When monoclinic AlBInN3 (P21, monoclinic) (-3.6% uniaxial strain along [010], other dimensions held) is calculated with HSE06@PBE, the calculated E_g^dir is 3.883 eV.
We ran HSE06 on trigonal ordered Si0.1875Ge0.8125 (P3m1, trigonal) and found that its calculated E_g^dir is 0.696 eV.
We ran AM05 on orthorhombic Ag2GePbTe4 (Ama2, orthorhombic) (-0.8% biaxial strain in the (001) plane) and found that its calculated E_g^dir is 0.493 eV.
When SrBaHf2O6 (P4/mmm) (-1.5% uniaxial strain along [110], other dimensions held) is calculated with PBE, the calculated E_g^dir is 3.969 eV.
We ran PBE on monoclinic ordered Sc0.375Al0.625N (Cm, monoclinic) and found that its calculated E_g^dir is 3.425 eV.
We ran LDA on monoclinic cadmium gallium tin oxide (Cd3Ga2SnO8) (Cm, monoclinic) (+1.2% biaxial strain in the (001) plane) and found that its calculated E_g^dir is 0.521 eV.
When Li2HfMoO6 (R-3) is calculated with HSE06@PBE, the calculated E_g^dir is 4.266 eV.
We ran WC on CuBiF4 (R-3m) (at 5 GPa) and found that its calculated E_g^dir is 0.985 eV.